Formula  Space group  Method  Bulk modulus [GPa]
Ir3NiGeSi3  Pm  SevenNet-l3i5 (machine-learned potential)  163